crystal  space group  case  functional  remark  result
monoclinic Ag₂B₂Se₃S  C2  -  r²SCAN  -  frequency ω of the strongest infrared-active mode 604 cm^-1; integrated intensity of the strongest infrared absorption band 761 km/mol; total integrated IR intensity 2527 km/mol; highest LO frequency of the IR-active modes 647 cm^-1
Li3TaO4  P2/c  -  r²SCAN  -  energy above the convex hull 0.0 meV atom⁻¹; atomization energy per atom 5.71 eV per atom; theoretical density 5.92 g/cc; formation energy per atom including spin-orbit coupling -2.707 eV per atom
triclinic Gd₄Zr₃O₁₂  P1̄  T = 300 K  r²SCAN  -  lattice thermal conductivity along the a axis 3.1 W/mK; κL along b 3.0 W/mK; κph ∥ c 2.3 W/mK
trigonal CaBe₂P₂  P3̄m1  -  r²SCAN  -  constant-volume specific heat (Cv, 298 K) 0.840 J/g·K
Mg2C  Fm-3m  -  r²SCAN  -  square root of the per-axis mean-square displacement (MSD) of Mg at 298 K 0.084 Å; square root of the per-axis mean-square displacement (MSD) of C at 298 K 0.072 Å
monoclinic AgGeTeO₆  C2/c  -  r²SCAN  -  square root of the per-axis mean-square displacement (MSD) of Ag at 298 K 0.079 Å; square root of the per-axis mean-square displacement (MSD) of Ge at 298 K 0.069 Å; square root of the per-axis mean-square displacement (MSD) of Te at 298 K 0.065 Å; square root of the per-axis mean-square displacement (MSD) of O at 298 K 0.083 Å
CdInPSe  R3m  -  r²SCAN+rVV10 and r²SCAN  -  wavenumber of the most intense Raman band 307 cm^-1; area fraction of the most intense Raman line in per cent 54; scattering efficiency of the most intense Raman band 660 ×10⁻⁹ per cm per sr; combined scattering efficiency of all Raman-active modes 1200 ×10⁻⁹ per cm per sr; average electronic dielectric constant 8.17
orthorhombic Li₂MnSnS₄  Pna2₁  -  r²SCAN  -  square root of the per-axis mean-square displacement (MSD) of Li at 0 K 0.094 Å; square root of the per-axis mean-square displacement (MSD) of Mn at 0 K 0.052 Å; square root of the per-axis mean-square displacement (MSD) of Sn at 0 K 0.040 Å; square root of the per-axis mean-square displacement (MSD) of S at 0 K 0.057 Å
trigonal Ba₃Ga₂HfO₈  P3̄m1  holes  r²SCAN+SOC  The holes are so heavy that they may hop rather than move in bands, which the calculation assumes  maximum PF/τ at 300 K 9.4 ×10¹⁰ W/(m K² s); maximum PF/τ at 600 K 10 ×10¹⁰ W/(m K² s); maximum PF/τ at 900 K 11 ×10¹⁰ W/(m K² s)
monoclinic Ca₂MnTa₂O₈  C2/c  T = 300 K  r²SCAN+U  -  median mean free path of heat carriers 8.2 nm; median speed of heat-carrying phonons 2.5 km/s; median lifetime of heat-carrying phonons 3.2 ps
orthorhombic SnO  Pmn2₁  -  r²SCAN+rVV10  -  spontaneous polarization 106 μC/cm²; ferroelectric switching barrier (upper bound) 86.1 meV atom⁻¹; upper bound on the polar well depth 86.1 meV atom⁻¹; upper limit of the intrinsic coercive field 10.7 MV/cm; energy difference ΔE (non-polar reference minus polar structure) 86.1 meV atom⁻¹
tetragonal ordered Hg₀.₂₅Cd₀.₇₅Te  I4̄2m  holes  r²SCAN+SOC  The undoped crystal's own electrons and holes change the coefficient by 10 μV/K or more up to 10¹⁸ per cm³ at 600 K and up to 10¹⁹ at 900 K, and the second set's often at heavier doping and lower temperature too. Those values hang on the gap, and on giving electrons and holes the same relaxation time. r2SCAN usually makes a gap too narrow. HSE06 gives these bands a gap of 0.87 eV  Seebeck coefficient α for a doping density of 1e+18/cm³ at 600 K 530 μV K⁻¹; Seebeck coefficient α for a doping density of 1e+19/cm³ at 600 K 356 μV K⁻¹; Seebeck coefficient α for a doping density of 1e+20/cm³ at 600 K 173 μV K⁻¹; Seebeck coefficient α for a doping density of 1e+21/cm³ at 600 K 61 μV K⁻¹